At the B2GP-PLYP-D3(BJ)//ωB97X-D3(BJ) level, gaseous GaCl2(NSi2H6) (name: dichloro(disilylamido)gallium) shows a VIE of 10.10 eV. According to CCSD(T)//ωB97X-D3(BJ), gaseous PdBr2 (name: palladium dibromide) (remark: not checked against measurements; spin-contaminated) has a VIE of 9.76 eV. According to r²SCAN-D4//ωB97X-D3(BJ), gaseous BH(NH2)2 (name: diaminoborane) (remark: this method's mean absolute error is over its lab check's limit) has a VIE of 9.08 eV. At the ωB97M-V//ωB97X-D3(BJ) level, gaseous LiI (name: lithium iodide) (remark: not checked against measurements) shows a VIE of 8.38 eV, an adiabatic ionization energy (AIE) of 8.16 eV, an EA_v of 0.51 eV, an EA_adiab of 0.58 eV and an anion vertical detachment energy of 0.60 eV. According to CCSD(T)//ωB97X-D3(BJ), gaseous AlH2(NEtMe2) (name: (ethyldimethylamine)dihydridoaluminium) (remark: not checked against measurements) has a VIE of 5.99 eV, an adiabatic ionization energy (AIE) of 5.06 eV, an EA_adiab of 0.29 eV and an anion vertical detachment energy of 0.79 eV. At the ωB97M-V//ωB97X-D3(BJ) level, gaseous Mo(NtBu)2(OH) (name: bis(tert-butylimido)(hydroxo)molybdenum) (remark: not checked against measurements) shows a VIE of 7.55 eV, an adiabatic ionization energy (AIE) of 7.10 eV, an EA_v of 1.22 eV, an EA_adiab of 1.43 eV and an anion vertical detachment energy of 1.46 eV. At the r²SCAN-D4//ωB97X-D3(BJ) level, gaseous BiH (name: bismuth monohydride) (remark: not checked against measurements) shows a VIE of 8.25 eV, an EA_v of 1.18 eV, an EA_adiab of 1.20 eV and an anion vertical detachment energy of 1.19 eV. According to B2GP-PLYP-D3(BJ)//ωB97X-D3(BJ), gaseous Ru(CO)3(tBu-dad) (name: tricarbonyl(1,4-di-tert-butyl-1,4-diazabutadiene)ruthenium) (remark: not checked against measurements; spin-contaminated) has a VIE of 6.12 eV, an adiabatic ionization energy (AIE) of 5.98 eV, an EA_v of 1.06 eV and an EA_adiab of 1.57 eV. At the B2GP-PLYP-D3(BJ)//ωB97X-D3(BJ) level, gaseous Hf(OMe)4(AsH3) (name: (arsine)tetramethoxohafnium) (remark: not checked against measurements) shows a VIE of 9.08 eV, an adiabatic ionization energy (rearranged cation) of 7.23 eV, an adiabatic electron affinity including structural rearrangement of the anion of -0.02 eV and a VDE of the rearranged anion of 2.57 eV. At the CCSD(T)//ωB97X-D3(BJ) level, gaseous AlCp (name: (cyclopentadienyl)aluminium) (remark: not checked against measurements) shows a VIE of 8.01 eV and an adiabatic ionization energy (AIE) of 7.64 eV. At the CCSD(T)//ωB97X-D3(BJ) level, gaseous TiCl3(OSiH3) (name: trichloro(siloxo)titanium) (remark: not checked against measurements) shows a VIE of 11.43 eV and an EA_v of 1.65 eV. According to B2GP-PLYP-D3(BJ)//ωB97X-D3(BJ), gaseous TiCl3(OCH2CF3) (name: trichloro(2,2,2-trifluoroethoxo)titanium) (remark: not checked against measurements) has a VIE of 11.35 eV, an adiabatic ionization energy (rearranged cation) of 10.70 eV, an EA_v of 1.61 eV, an EA_adiab of 2.42 eV and an anion vertical detachment energy of 2.99 eV. At the ωB97M-V//ωB97X-D3(BJ) level, gaseous WCl2(NH2) (name: amidodichlorotungsten) (remark: not checked against measurements) shows a VIE of 8.03 eV and an EA_v of 0.97 eV. According to ωB97M-V//ωB97X-D3(BJ), gaseous Ga(NHMe) (name: (methylamido)gallium) has a VIE of 8.48 eV. According to B2GP-PLYP-D3(BJ)//ωB97X-D3(BJ), gaseous Co(SiCl3)(CO)3 (name: tricarbonyl(trichlorosilyl)cobalt) (remark: not checked against measurements; the double hybrid and the other functionals disagree; spin-contaminated; an electronic state is unsure) has a VIE of 9.46 eV. At the r²SCAN-D4//ωB97X-D3(BJ) level, gaseous LaCl2(OiPr) (name: dichloro(isopropoxo)lanthanum) (remark: not checked against measurements) shows a VIE of 9.26 eV, an adiabatic ionization energy (AIE) of 8.82 eV, an EA_v of 1.01 eV, an EA_adiab of 1.06 eV and an anion vertical detachment energy of 1.19 eV.